First-principles data

adsorbate-free Y2O3(111) in the bixbyite structure, surface Y atom (bonded to 5 O, and to O of the adsorbate; 1.0 Å below the adsorbate-free surface's top heavy atom) beside intact adsorbed MoO2Cl2, surface coverage 0.52 nm⁻² by r2SCAN ΔSCF on r2SCAN+rVV10 geometries (remark: its lab check passed, but had no case like this; partly dissociated, with a bond stretched by over 18%; at best metastable, as a reacted form is lower; less sure for a transition metal in a compound) → Y 3d5/2 chemical shift referenced to the substrate's own Y 3d5/2 line 0.49 eV, initial-state contribution to the substrate-referenced yttrium 3d5/2 binding-energy shift 0.43 eV, final-state term of ΔEB(Y 3d5/2) relative to the substrate peak 0.06 eV